DFT results

trigonal BaTiV₂O₈ (P3̄m1, #164) by WC => single-crystal elastic constant C33 115.5 GPa, single-crystal elastic constant C44 29.53 GPa, polycrystalline Poisson's ratio ν (Hill average) 0.332, longitudinal wave velocity of the polycrystalline aggregate 5.818 km/s, polycrystalline transverse sound velocity 2.921 km/s, θD from the mean sound velocity 392.8 K
trigonal BaMgAg₂Nb₂O₈ (P3̄, #147), at the lattice parameters of BaMgAg₂As₂O₈ by GGA-PBEsol => single-crystal elastic constant C33 146.5 GPa, single-crystal elastic constant C44 30.78 GPa, polycrystalline Poisson's ratio ν (Hill average) 0.388, longitudinal wave velocity of the polycrystalline aggregate 5.075 km/s, polycrystalline transverse sound velocity 2.172 km/s, θD from the mean sound velocity 307.4 K
hexagonal TiVIr₆ (P6̄m2, #187) by GGA-PBEsol => single-crystal elastic constant C33 658.4 GPa, single-crystal elastic constant C44 161.2 GPa, polycrystalline Poisson's ratio ν (Hill average) 0.258, longitudinal wave velocity of the polycrystalline aggregate 5.641 km/s, polycrystalline transverse sound velocity 3.220 km/s, θD from the mean sound velocity 443.6 K
KHF2 (R-3m) by GGA-PBEsol => single-crystal elastic constant C33 46.38 GPa, single-crystal elastic constant C44 2.92 GPa, longitudinal wave velocity of the polycrystalline aggregate 4.004 km/s
InAl4N2As3 (I-4m2) by HSE => single-crystal elastic constant C33 113.3 GPa, single-crystal elastic constant C44 54.85 GPa, polycrystalline Poisson's ratio ν (Hill average) 0.298, hardness (Vickers, empirical estimate) 7.060 GPa, longitudinal wave velocity of the polycrystalline aggregate 6.023 km/s, polycrystalline transverse sound velocity 3.230 km/s
rhombohedral RbRhS₂ (R3m, #160), at the lattice parameters of CsRhS₂ by r²SCAN => single-crystal elastic constant C33 82.82 GPa, single-crystal elastic constant C44 22.06 GPa, polycrystalline Poisson's ratio ν (Hill average) 0.248, longitudinal wave velocity of the polycrystalline aggregate 4.483 km/s, polycrystalline transverse sound velocity 2.595 km/s, θD from the mean sound velocity 303.6 K
Cu2ScInO4 (R-3m) by HSE => single-crystal elastic constant C33 365.1 GPa, single-crystal elastic constant C44 20.13 GPa, polycrystalline Poisson's ratio ν (Hill average) 0.356, longitudinal wave velocity of the polycrystalline aggregate 6.080 km/s, polycrystalline transverse sound velocity 2.878 km/s, θD from the mean sound velocity 407.4 K
rhombohedral Sc₄NiAu₂Ga (R3̄m, #166) by GGA-PBEsol => single-crystal elastic constant C33 187.9 GPa, single-crystal elastic constant C44 35.71 GPa, polycrystalline Poisson's ratio ν (Hill average) 0.343, longitudinal wave velocity of the polycrystalline aggregate 4.447 km/s, polycrystalline transverse sound velocity 2.173 km/s, θD from the mean sound velocity 277.7 K
LaCu4Sn2 (I4/mcm) by HSE => single-crystal elastic constant C33 214.6 GPa, single-crystal elastic constant C44 41.27 GPa, polycrystalline Poisson's ratio ν (Hill average) 0.308, longitudinal wave velocity of the polycrystalline aggregate 4.231 km/s, polycrystalline transverse sound velocity 2.227 km/s, θD from the mean sound velocity 280.4 K
rhombohedral SrBr₂ (strontium bromide) (R3̄m, #166) by HSE06+D3 => single-crystal elastic constant C33 9.77 GPa, single-crystal elastic constant C44 3.51 GPa, polycrystalline Poisson's ratio ν (Hill average) 0.281
hexagonal LaRhP (P6₃/mmc, #194) by vdW-DF3-opt2 => single-crystal elastic constant C33 152.8 GPa, single-crystal elastic constant C44 38.31 GPa, polycrystalline Poisson's ratio ν (Hill average) 0.348, longitudinal wave velocity of the polycrystalline aggregate 4.869 km/s, polycrystalline transverse sound velocity 2.348 km/s, θD from the mean sound velocity 287.4 K
hexagonal Mg₆AgGa₂ (P6̄2m, #189) by HSE => single-crystal elastic constant C33 63.27 GPa, single-crystal elastic constant C44 21.23 GPa, polycrystalline Poisson's ratio ν (Hill average) 0.269, longitudinal wave velocity of the polycrystalline aggregate 4.853 km/s, polycrystalline transverse sound velocity 2.730 km/s, θD from the mean sound velocity 333.0 K
rhombohedral IrBO₃ (R3̄c, #167) by GGA-PBEsol => single-crystal elastic constant C33 234.0 GPa, single-crystal elastic constant C44 135.3 GPa, polycrystalline Poisson's ratio ν (Hill average) 0.314, longitudinal wave velocity of the polycrystalline aggregate 6.538 km/s, polycrystalline transverse sound velocity 3.405 km/s, θD from the mean sound velocity 542.8 K
trigonal Mo₂SSe₃ (P3m1, #156) by GFN1-xTB (tight binding) (remark: doubtful: it relaxed to a cell whose proportions differ from the given one's by over 8%) => single-crystal elastic constant C33 74.80 GPa, single-crystal elastic constant C44 5.49 GPa, polycrystalline Poisson's ratio ν (Hill average) 0.302
trigonal Rh₂Pt₇ (P3̄1m, #162) by GGA-PBEsol => single-crystal elastic constant C33 431.1 GPa, single-crystal elastic constant C44 88.71 GPa, polycrystalline Poisson's ratio ν (Hill average) 0.359, longitudinal wave velocity of the polycrystalline aggregate 4.559 km/s, polycrystalline transverse sound velocity 2.135 km/s, θD from the mean sound velocity 292.2 K
MgZn3SSe3 (P3m1) by r²SCAN => single-crystal elastic constant C33 123.1 GPa, single-crystal elastic constant C44 20.16 GPa, polycrystalline Poisson's ratio ν (Hill average) 0.320, longitudinal wave velocity of the polycrystalline aggregate 4.664 km/s, polycrystalline transverse sound velocity 2.401 km/s, θD from the mean sound velocity 282.9 K
Sc3Au2In (P4/mmm) by GGA-PBEsol => single-crystal elastic constant C33 111.9 GPa, single-crystal elastic constant C44 55.82 GPa, polycrystalline Poisson's ratio ν (Hill average) 0.339, longitudinal wave velocity of the polycrystalline aggregate 4.021 km/s, polycrystalline transverse sound velocity 1.986 km/s, θD from the mean sound velocity 245.2 K
hexagonal Ti₄AlC₂O (P6̄m2, #187), at the lattice parameters of Ti₄GaC₂O by r²SCAN => single-crystal elastic constant C33 379.2 GPa, single-crystal elastic constant C44 133.3 GPa, polycrystalline Poisson's ratio ν (Hill average) 0.198, longitudinal wave velocity of the polycrystalline aggregate 9.140 km/s, polycrystalline transverse sound velocity 5.610 km/s, θD from the mean sound velocity 810.9 K
trigonal GaAl₃P₃As (P3m1, #156) by HSE => single-crystal elastic constant C33 180.8 GPa, single-crystal elastic constant C44 40.75 GPa, polycrystalline Poisson's ratio ν (Hill average) 0.256, hardness (Vickers, empirical estimate) 7.516 GPa, longitudinal wave velocity of the polycrystalline aggregate 6.942 km/s, polycrystalline transverse sound velocity 3.977 km/s
tetragonal Pd₅Sn₂ (P4/mmm, #123) by HSE => single-crystal elastic constant C33 193.8 GPa, single-crystal elastic constant C44 79.39 GPa, polycrystalline Poisson's ratio ν (Hill average) 0.336, longitudinal wave velocity of the polycrystalline aggregate 4.561 km/s, polycrystalline transverse sound velocity 2.269 km/s, θD from the mean sound velocity 293.6 K
Sr2CoH5 (I4mm), on the lattice of Sr2IrH5 by GGA-PBEsol => single-crystal elastic constant C33 78.41 GPa, single-crystal elastic constant C44 20.39 GPa, polycrystalline Poisson's ratio ν (Hill average) 0.189, longitudinal wave velocity of the polycrystalline aggregate 4.269 km/s, polycrystalline transverse sound velocity 2.645 km/s, θD from the mean sound velocity 364.5 K
tetragonal FeIr₂Ga₃ (P4/mmm, #123) by HSE => single-crystal elastic constant C33 396.4 GPa, single-crystal elastic constant C44 101.4 GPa, polycrystalline Poisson's ratio ν (Hill average) 0.299, longitudinal wave velocity of the polycrystalline aggregate 5.267 km/s, polycrystalline transverse sound velocity 2.820 km/s, θD from the mean sound velocity 398.6 K
rhombohedral Nb₂V₃Mo₂ (R3̄m, #166) by GGA-PBEsol => single-crystal elastic constant C33 285.4 GPa, single-crystal elastic constant C44 62.64 GPa, polycrystalline Poisson's ratio ν (Hill average) 0.388, longitudinal wave velocity of the polycrystalline aggregate 5.784 km/s, polycrystalline transverse sound velocity 2.479 km/s, θD from the mean sound velocity 338.9 K
tetragonal TaNbNi (P4/nmm, #129) by GGA-PBEsol => single-crystal elastic constant C33 326.3 GPa, single-crystal elastic constant C44 67.88 GPa, polycrystalline Poisson's ratio ν (Hill average) 0.353, longitudinal wave velocity of the polycrystalline aggregate 4.966 km/s, polycrystalline transverse sound velocity 2.364 km/s, θD from the mean sound velocity 319.9 K
Ca2MgAuN (P4/mmm), on the lattice of Ca2MgZnN by SOGGA => single-crystal elastic constant C33 123.5 GPa, single-crystal elastic constant C44 33.30 GPa, polycrystalline Poisson's ratio ν (Hill average) 0.255, longitudinal wave velocity of the polycrystalline aggregate 4.490 km/s, polycrystalline transverse sound velocity 2.577 km/s, θD from the mean sound velocity 314.2 K
tetragonal AuCu₈ (I4/mmm, #139) by GGA-PBEsol => single-crystal elastic constant C33 209.1 GPa, single-crystal elastic constant C44 84.29 GPa, polycrystalline Poisson's ratio ν (Hill average) 0.352, longitudinal wave velocity of the polycrystalline aggregate 4.737 km/s, polycrystalline transverse sound velocity 2.261 km/s, θD from the mean sound velocity 330.8 K
tetragonal In₄GaAs₅ (I4̄, #82) by r²SCAN => single-crystal elastic constant C33 88.71 GPa, single-crystal elastic constant C44 41.78 GPa, polycrystalline Poisson's ratio ν (Hill average) 0.276, hardness (Vickers, empirical estimate) 4.800 GPa, longitudinal wave velocity of the polycrystalline aggregate 4.315 km/s, polycrystalline transverse sound velocity 2.402 km/s
tetragonal LiAgAl₂Se₄ (I4̄2m, #121) by r²SCAN => single-crystal elastic constant C33 67.47 GPa, single-crystal elastic constant C44 17.79 GPa, polycrystalline Poisson's ratio ν (Hill average) 0.339, longitudinal wave velocity of the polycrystalline aggregate 4.200 km/s, polycrystalline transverse sound velocity 2.075 km/s, θD from the mean sound velocity 241.1 K
rhombohedral Ba₂Pd₆SiAs (R3̄m, #166) by HSE => single-crystal elastic constant C33 122.2 GPa, single-crystal elastic constant C44 20.98 GPa, polycrystalline Poisson's ratio ν (Hill average) 0.376, longitudinal wave velocity of the polycrystalline aggregate 3.925 km/s, polycrystalline transverse sound velocity 1.750 km/s, θD from the mean sound velocity 211.7 K
hexagonal LuAgO₂ (P6₃/mmc, #194) by BEEF-vdW => single-crystal elastic constant C33 253.9 GPa, single-crystal elastic constant C44 10.30 GPa, polycrystalline Poisson's ratio ν (Hill average) 0.361
hexagonal LiZrPd₂ (P6₃/mmc, #194) by HSE => single-crystal elastic constant C33 214.8 GPa, single-crystal elastic constant C44 41.45 GPa, polycrystalline Poisson's ratio ν (Hill average) 0.343, longitudinal wave velocity of the polycrystalline aggregate 4.723 km/s, polycrystalline transverse sound velocity 2.308 km/s, θD from the mean sound velocity 302.8 K
hexagonal MoZn₅ (P6̄2m, #189) by GGA-PBEsol => single-crystal elastic constant C33 232.7 GPa, single-crystal elastic constant C44 69.89 GPa, polycrystalline Poisson's ratio ν (Hill average) 0.331, longitudinal wave velocity of the polycrystalline aggregate 4.734 km/s, polycrystalline transverse sound velocity 2.382 km/s, θD from the mean sound velocity 329.8 K